According to HSE06 on r2SCAN geometries, an O atom (bonded to 1 In and 3 Zn at 1.94 to 2.12 Å) in low-density a-InGaZnO$_4$ (ρ = 5.53 g/cm³) (sample 7, generated by quenching, no defect introduced) (remark: such values missed their lab check; a learned potential made the glass) has a ¹⁷O QCC (C_Q) of 3.44 MHz.